First-principles data

When PbAl2ZrO6 [#123] is calculated with r²SCAN, the conduction-band effective mass is 0.75 mₑ.
When RbInS2 [#122] (under an applied pressure of 4.5 GPa) is calculated with PBEsol, the conduction-band effective mass is 0.29 mₑ.
We ran PBEsol on ordered Ge0.4375Si0.5625 [#6] and found that its conduction-band effective mass is 0.24 mₑ.
We ran revTPSS on MgZn2O3 [#146] and found that its conduction-band effective mass is 0.21 mₑ.
When an ultrathin sheet of WSeTe is calculated with PBEsol (remark: doubtful), the conduction-band effective mass is 0.51 mₑ.
When AlB7N8 [#25] is calculated with LDA, the conduction-band effective mass is 0.62 mₑ.
We ran PBEsol on LiCaP [#189] and found that its conduction-band effective mass is 0.35 mₑ.
When YLuSi2O7 [#12] is calculated with BLYP, the conduction-band effective mass is 0.51 mₑ.
We ran r²SCAN on SbTaO4 [#65] and found that its conduction-band effective mass is 0.45 mₑ.
When Zn2SnGeN4 [#7] (under biaxial strain of -1.5% in the (010) plane) is calculated with PBE, the conduction-band effective mass is 0.10 mₑ.
When Sn3S2Se4 [#8] is calculated with LDA, the conduction-band effective mass is 0.28 mₑ.
When InGaAl2N4 [#156] is calculated with PBEsol+D3, the conduction-band effective mass is 0.20 mₑ.
We ran PBE on BaSr2Zr3O9 [#65] and found that its conduction-band effective mass is 0.51 mₑ.
We ran r²SCAN on La2ScAl3O9 [#65] (lattice parameters set to La2YAl3O9 values) and found that its conduction-band effective mass is 0.98 mₑ.
When elpasolite Cs2LiYCl6 is calculated with PBEsol, the conduction-band effective mass is 1.50 mₑ.
We ran PBEsol on cubic CsPbBr3 [#221] (-1.5% strain applied along the [110] axis) (remark: doubtful: the result may have an error that comes from the set-up or the analysis) and found that its conduction-band effective mass is 0.20 mₑ.
We ran LDA on InB3Al2N6 [#8] and found that its conduction-band effective mass is 0.45 mₑ.
When ZrSnHf2Si2O12 [C2] (-3% uniaxial strain along [010]) is calculated with LDA, the conduction-band effective mass is 0.88 mₑ.
We ran GLLB-SC on ordered Mg0.5Zn0.5Se [#8] (uniaxially strained by +2.4% along [001], zero transverse strain) and found that its conduction-band effective mass is 0.18 mₑ.
We ran PBE on CaSnPbCl6 [P312] (-2.4% biaxial strain in the (0001) plane) and found that its conduction-band effective mass is 0.61 mₑ.
We ran WC on ordered Sn0.25Si0.75O2 [#42] and found that its conduction-band effective mass is 2.13 mₑ.
When ZrSnO4 [#5] is calculated with PBEsol, the conduction-band effective mass is 0.79 mₑ.
When SnBr4 [#14] (strained +2.25% in shear between [010] and [001]) is calculated with LDA, the conduction-band effective mass is 0.52 mₑ.
We ran revTPSS on Cs2PbSnBr6 [#225] (+0.8% strain applied along the [001] axis) (remark: doubtful: the result may have an error that comes from the set-up or the analysis) and found that its conduction-band effective mass is 0.19 mₑ.